Computed values

1. near-interface N_O in the SiO2/Si3N4 system, within a-SiO2, 0.3 Å beyond interface 2, first shell of 2 Si: HISS (remark: one site in one model; shallow levels aren't counted) energetically favored charge state with the Fermi level at the top of the valence band of amorphous Si3N4 0.00 e, stable charge state at the CBM of amorphous Si3N4 -1 e